PBEsol run on Mn2FeCoC4 (space group I-4), -2.4% uniaxial strain along [001] finished: magnetic moment = 0.13 Bohr magnetons per atom
AM05 run on rhombohedral Fe3N2 (space group R-3c, No. 167), parallel spins finished: magnetic moment = 0.26 Bohr magnetons per atom
HSE06 run on ScFe2CoC (space group P4/mmm) finished: magnetic moment = 1.25 Bohr magnetons per atom
MS1 run on tetragonal Fe5Pt3 (space group I-4m2, No. 119), at 3 GPa finished: magnetic moment = 1.94 Bohr magnetons per atom
optB86b-vdW run on tetragonal AlFe2Mn (space group I4/mmm, No. 139) finished: magnetic moment = 0.00 Bohr magnetons per atom; vs experiment: AlFe2Mn (L2_1, Fm-3m): saturation moment per atom = 0.395 μB
MS1 run on trigonal Co3SiTi2 (space group P-3m1, No. 164) finished: magnetic moment = 0.50 Bohr magnetons per atom
PBEsol run on rhombohedral Co7Pd2Y3 (space group R-3m, No. 166) finished: magnetic moment = 0.67 Bohr magnetons per atom
optB88-vdW run on monoclinic InIrO6Sr2 (space group C2/m, No. 12) finished: magnetic moment = 0.20 Bohr magnetons per atom